Within r²SCAN+rVV10, a shorted parallel-plate capacitor made of (0001)-oriented WZ GaN and (101)-oriented, oxygen-terminated IrO2 electrodes (8 cation planes thick, rutile IrO2 strained to fit the film, single domain, at the interface that the polarization points toward) (remark: not checked against measurements; the electrode is strained by up to 5.6%; an interface reacted) is found to have a d(outermost film cations–first electrode plane) of 1.72 angstrom, a vertical buckling in the electrode's terminating layer at the interface of 0.11 angstrom, a Bader charge per unit area of the electrode half nearer the interface of -4.33 e/nm², an avg. Bader charge, outermost film N of -1.59 e and a furthest extent of the film's nitrogen beyond its last cation layer towards the electrode of -0.50 angstrom.

a ferroelectric Pca2_1 Hf0.5Zr0.5O2(111) film sandwiched between Ru(0001) electrodes under short-circuit conditions (6 cation planes thick, ordered alloy, hcp Ru strained to fit the film, abrupt single-domain model, polarization counted from cubic fluorite, with 1/2 N added for each outermost cation at its top interface, polarized toward the top interface, at the interface that the polarization points toward) was studied in r²SCAN+rVV10 (remark: not checked against measurements), where its d(outermost film cations–first electrode plane) equals 2.90 angstrom, its vertical buckling in the electrode's terminating layer at the interface equals 0.16 angstrom, its Bader charge per unit area of the electrode half nearer the interface equals 3.47 e/nm², its avg. Bader charge, outermost film N equals -1.14 e, its avg. Bader charge, outermost film O equals -1.27 e and its furthest extent of the film's nitrogen beyond its last cation layer towards the electrode equals 1.78 angstrom.

Within r²SCAN+rVV10, a short-circuited ZrB2(0001)/Hf0.5Zr0.5O2(001)/ZrB2(0001) capacitor with a polar Pca2_1 film and B-terminated electrodes (8 cation planes thick, ordered alloy, AlB2-type ZrB2 strained to fit the film, abrupt single-domain model, polarization counted from cubic fluorite, at the interface that the polarization points away from) (remark: not checked against measurements) is found to have a d(outermost film cations–first electrode plane) of 2.44 angstrom, a vertical buckling in the electrode's terminating layer at the interface of 0.43 angstrom, a Bader charge per unit area of the electrode half nearer the interface of 5.06 e/nm², an avg. Bader charge, outermost film O of -1.57 e and a furthest extent of the film's oxygen beyond its last cation layer towards the electrode of 1.37 angstrom.

a tetragonal P4mm KNbO3(001) ferroelectric capacitor with V(001) electrodes under short-circuit boundary conditions (17 cation planes thick, ending in NbO2, bcc V strained to fit the film, abrupt single-domain model, at the interface that the polarization points toward) was studied in r²SCAN+rVV10 (remark: not checked against measurements; the electrode is strained by up to 5.8%), where its d(outermost film cations–first electrode plane) equals 1.93 angstrom, its vertical buckling in the electrode's terminating layer at the interface equals 0.00 angstrom, its Bader charge per unit area of the electrode half nearer the interface equals 3.90 e/nm², its avg. Bader charge, outermost film O equals -1.26 e and its furthest extent of the film's oxygen beyond its last cation layer towards the electrode equals -0.03 angstrom.

a shorted capacitor of polar (Pca21) HfO2 (111) between Ru(0001) electrodes (4 cation planes thick, hcp Ru strained to fit the film, abrupt single-domain model, polarization counted from cubic fluorite, at the interface that the polarization points away from) was studied in r²SCAN+rVV10 (remark: not checked against measurements), where its d(outermost film cations–first electrode plane) equals 2.91 angstrom, its vertical buckling in the electrode's terminating layer at the interface equals 0.14 angstrom, its Bader charge per unit area of the electrode half nearer the interface equals 1.32 e/nm², its avg. Bader charge, outermost film O equals -1.24 e and its furthest extent of the film's oxygen beyond its last cation layer towards the electrode equals 0.99 angstrom.

a shorted capacitor of tetragonal (P4mm) BaTiO3 (001) between SrO-ended SrMoO3(001) electrodes (17 cation planes thick, ending in TiO2, cubic perovskite SrMoO3 strained to fit the film, abrupt single-domain model, at the interface that the polarization points away from) was studied in r²SCAN+rVV10 (remark: not checked against measurements), where its d(outermost film cations–first electrode plane) equals 1.94 angstrom, its vertical buckling in the electrode's terminating layer at the interface equals 0.14 angstrom, its Bader charge per unit area of the electrode half nearer the interface equals 2.07 e/nm², its avg. Bader charge, outermost film O equals -1.32 e and its furthest extent of the film's oxygen beyond its last cation layer towards the electrode equals 0.12 angstrom.

Within r²SCAN+rVV10, the Ta(001)/Pca2_1-Hf0.5Zr0.5O2(001)/Ta(001) junction in short circuit (8 cation planes thick, ordered alloy, bcc Ta strained to fit the film, abrupt single-domain model, polarization counted from cubic fluorite, at the interface that the polarization points away from) (remark: not checked against measurements) is found to have a d(outermost film cations–first electrode plane) of 2.77 angstrom, a vertical buckling in the electrode's terminating layer at the interface of 0.18 angstrom, a Bader charge per unit area of the electrode half nearer the interface of 4.02 e/nm², an avg. Bader charge, outermost film O of -1.35 e and a furthest extent of the film's oxygen beyond its last cation layer towards the electrode of 1.36 angstrom.

Within r²SCAN+rVV10, the Pt(111)/Pca2_1-ZrO2(111)/Pt(111) junction in short circuit (6 cation planes thick, fcc Pt strained to fit the film, abrupt single-domain model, polarization counted from cubic fluorite, at the interface that the polarization points away from) (remark: not checked against measurements) is found to have a d(outermost film cations–first electrode plane) of 3.01 angstrom, a vertical buckling in the electrode's terminating layer at the interface of 0.15 angstrom, a Bader charge per unit area of the electrode half nearer the interface of 0.33 e/nm², an avg. Bader charge, outermost film O of -1.21 e and a furthest extent of the film's oxygen beyond its last cation layer towards the electrode of 1.09 angstrom.

Within r²SCAN+rVV10, a SrNbO3/t-KNbO3 (P4mm)/SrNbO3 (001) junction with SrO-terminated electrodes at zero bias (short circuit) (17 cation planes thick, ending in NbO2, cubic perovskite SrNbO3 strained to fit the film, abrupt single-domain model, at the interface that the polarization points toward) (remark: not checked against measurements) is found to have a d(outermost film cations–first electrode plane) of 2.08 angstrom, a vertical buckling in the electrode's terminating layer at the interface of 0.16 angstrom, a Bader charge per unit area of the electrode half nearer the interface of 1.96 e/nm², an avg. Bader charge, outermost film O of -1.31 e and a furthest extent of the film's oxygen beyond its last cation layer towards the electrode of 0.25 angstrom.

Within r²SCAN+rVV10, a SrRuO3/t-BaTiO3 (P4mm)/SrRuO3 (001) junction with RuO2-terminated electrodes at zero bias (short circuit) (9 cation planes thick, ending in BaO, cubic perovskite SrRuO3 strained to fit the film, abrupt single-domain model, polarity named as it started, at the interface that the polarization points toward) (remark: not checked against measurements; the film lost most of its polarization as it relaxed) is found to have a d(outermost film cations–first electrode plane) of 2.02 angstrom, a vertical buckling in the electrode's terminating layer at the interface of 0.06 angstrom, a Bader charge per unit area of the electrode half nearer the interface of -1.44 e/nm², an avg. Bader charge, outermost film O of -1.19 e and a furthest extent of the film's oxygen beyond its last cation layer towards the electrode of -0.04 angstrom.

Within r²SCAN+rVV10, a shorted parallel-plate capacitor made of (0001)-oriented WZ Al0.67Sc0.33N and (111)-oriented, nitrogen-terminated NbN electrodes (8-cation-layer film, minority cations ordered in zigzag chains, rocksalt NbN electrodes strained to the film lattice, monodomain with sharp interfaces, at the contact where P points toward the electrode) (remark: not checked against measurements; the electrode is strained by up to 5.0%; an electrode reconstructed) is found to have a d(outermost film cations–first electrode plane) of 1.98 angstrom, a vertical buckling in the electrode's terminating layer at the interface of 0.08 angstrom, a Bader charge per unit area of the electrode half nearer the interface of -3.92 e/nm², an avg. Bader charge, outermost film N of -2.21 e and a furthest extent of the film's nitrogen beyond its last cation layer towards the electrode of -0.48 angstrom.

Within r²SCAN+rVV10, the Pt(111)/Pca2_1-HfO2(111)/Pt(111) junction in short circuit (6 cation planes thick, fcc Pt strained to fit the film, abrupt single-domain model, polarization counted from cubic fluorite, at the interface that the polarization points away from) (remark: not checked against measurements; an electrode reconstructed) is found to have a d(outermost film cations–first electrode plane) of 3.01 angstrom, a vertical buckling in the electrode's terminating layer at the interface of 0.41 angstrom, a Bader charge per unit area of the electrode half nearer the interface of 0.57 e/nm², an avg. Bader charge, outermost film O of -1.21 e and a furthest extent of the film's oxygen beyond its last cation layer towards the electrode of 1.07 angstrom.